r2SCAN ΔSCF on r2SCAN+rVV10 geometries run on bare Mo(110) slab, N atom (in C6H18HfN3; bonded to 2 C and Hf) of the adsorbed product of the step Hf(NMe2)4 → Hf(NMe2)3* + NMe2*, surface coverage 0.89 nm⁻² (remark: not checked against measurements; the product may have lower forms) finished: initial-state part of the N 1s shift (relative to N bonded to 2 C and Hf in gaseous Hf(NMe2)4, after adding the adsorbate-free surface's work function) = 1.60 eV
PBEsol ΔSCF on HSE06 geometries run on SiO2/Si3N4, N atom (bonded to 1 H at 1.01 Å and 2 Si at 1.71 to 1.75 Å; 5.1 Å from the defect's centre; 2.9 Å into the amorphous Si3N4 from the interface) at an N vacancy (charge 0; spin moment 1 μB; 5.8 Å into the amorphous Si3N4 from the interface) in a stack (remark: atoms' shifts narrowly missed their lab check; one small model of the interface; atoms move off their sites) finished: initial-state part of the N 1s shift (relative to the mean line inside the amorphous Si3N4 without the defect) = 0.01 eV, final-state (screening) part of the N 1s shift (relative to the mean line inside the amorphous Si3N4 without the defect) = 0.41 eV
r2SCAN ΔSCF on r2SCAN+rVV10 geometries run on bare NiAl (110) substrate, N atom (bonded to 2 C and Si, and to Al of the surface; one of 2 alike) of intact adsorbed SiMe2(NMe2)2, surface coverage 1.08 nm⁻² (remark: not checked against measurements) finished: initial-state part of the N 1s shift (relative to N bonded to 2 C and Si in gaseous SiMe2(NMe2)2, after adding the adsorbate-free surface's work function) = 3.22 eV
r2SCAN ΔSCF on r2SCAN+rVV10 geometries run on (0001) face of beta-Si3N4 bearing 6.0 NH2 and 6.0 NH species per square nanometre, surface N atom (bonded to Si, and to Mo of the adsorbate; accepting an H bond from N; level with the adsorbate-free surface's top heavy atom) beside the adsorbed product of the step N-MoF5* + NH3 → N-MoF4(NH2)* + HF (earlier: MoF6 binds at N-H and loses F as HF), surface coverage 0.67 nm⁻² (remark: its lab check passed, but had no case like this; the product may have lower forms) finished: initial-state part of the N 1s shift (relative to the substrate's own line) = 0.78 eV
r2SCAN ΔSCF on r2SCAN+rVV10 geometries run on TiN(111) covered by 2/3 ML O + 1/3 ML OH, both on the N sites that continue the bulk lattice, N atom (in H5N2, which has no bond to the surface; bonded to 2 H and N; donating an H bond to O) of reacted N2H4 (turned into H5N2 (with H from the slab, with no bond to the surface)), surface coverage 1.08 nm⁻² (remark: its lab check passed, but had no case like this; an idealized termination; other products may be lower) finished: initial-state part of the N 1s shift (relative to the substrate's own line) = 1.71 eV
r2SCAN ΔSCF on r2SCAN+rVV10 geometries run on Ru(0001)-(1×1)-H with H in all fcc hollows, N atom (in C11H24HfN3, which has no bond to the surface; bonded to H, 2 C and Hf) of reacted HfCp(NMe2)3 (turned into C11H24HfN3 (with H from the slab, with no bond to the surface)), surface coverage 0.99 nm⁻² (remark: not checked against measurements; other products may be lower) finished: initial-state part of the N 1s shift (relative to N bonded to 2 C and Hf in gaseous HfCp(NMe2)3, after adding the adsorbate-free surface's work function) = 4.21 eV
r2SCAN ΔSCF run on α-Al2O3 [R-3c], Cl on O's site next to N on O's site, charge +2, atom: N with 1 Cl at 1.80 Å and 4 Al at 1.98 to 2.23 Å, part of the defect (remark: such values missed their lab check) finished: initial-state part of the N 1s shift (relative to N on O's site at charge -1) = 6.09 eV
r2SCAN ΔSCF run on diamond cubic Si, substitutional nitrogen dopant, charge +1, atom: N with 4 Si at 2.02 to 2.03 Å, part of the defect (remark: such values missed their lab check; one k-point can split like atoms by about 0.3 eV) finished: initial-state part of the N 1s shift (relative to N on Si's site at charge -1) = 2.53 eV
r2SCAN ΔSCF on r2SCAN+rVV10 geometries run on TMS-functionalized α-cristobalite SiO2(101) with 2.4 O-TMS and 2.4 OH per nm², N atom (in F2N; bonded to 2 F, and to C of the surface) of reacted NF3 (split into CH3F2N (with CH3 from the slab, with no bond to the surface) and F (on Si)), surface coverage 0.61 nm⁻² (remark: not checked against measurements; one of several forms of this termination; other products may be lower) finished: initial-state part of the N 1s shift (relative to N bonded to 3 F in gaseous NF3) = -3.82 eV
PBEsol ΔSCF on HSE06 geometries run on Al0.25Ga0.75N capped with Si3N4 on its polar surfaces, N atom (bonded to 3 Si at 1.61 to 1.73 Å; 3.4 Å from the defect's centre; 5.6 Å into the amorphous Si3N4 from the interface at the N face (000-1) of Al0.25Ga0.75N) at an N vacancy (charge 0; spin moment 1 μB; 3.4 Å into the amorphous Si3N4 from the interface at the metal face (0001) of Al0.25Ga0.75N) in a stack (remark: atoms' shifts narrowly missed their lab check; one small model of the interface) finished: initial-state part of the N 1s shift (relative to the same atom without the defect) = -0.72 eV, final-state (screening) part of the N 1s shift (relative to the same atom without the defect) = 0.18 eV
r2SCAN ΔSCF on r2SCAN+rVV10 geometries run on bare Cu(111), N atom (bonded to 2 C, and to Cu of the surface) of intact adsorbed imidazole, coverage 1.14 per nm² (remark: not checked against measurements) finished: initial-state part of the N 1s shift (relative to N bonded to 2 C in gaseous imidazole, after adding the adsorbate-free surface's work function) = 2.93 eV